{"compound": "m-Hf0.5Zr0.5O2 (001) slab in vacuum (P21/c, 6 cation layers)", "system": "Hf and Zr in alternate planes, 2×1 cell, bare, doped with 1 Mg for Hf and 1 O vacancy per 53 Å² cell, dopants in the outermost cation layer at the face with the lower vacuum level before doping", "method": "PBEsol on r2SCAN+rVV10 geometries", "remark": "the same calculation in r2SCAN+rVV10 missed its lab check", "E_seg (vs. film center, < 0 favorable) [eV per Mg]": -1.475}